First-principles data

Task: estimate the r2SCAN meta-GGA result for S at the W(001)/TiN(001) coincidence interface (most favourable interstitial site, a single solute atom per 0.80 nm², 8:9 in-plane cell ratio, misoriented by 45°, TiN strained -0.2%/-0.2%) (remark: not checked against measurements; an idealized interface, with no sites tried inside the TiN).
Answer: E_seg relative to a substitutional site in bulk W (negative if bound) -3.82 eV

Q: What does r2SCAN meta-GGA give for Ta impurity at the Sigma 3 (112) symmetric tilt boundary about [1-10] in bcc W (solute on the W site 1.4 Å away from the interface plane, boundary area of 0.74 nm² per solute atom) (remark: this method missed its lab check)?
A: The E_seg relative to a substitutional site in bulk W (negative if bound) is 0.11 eV.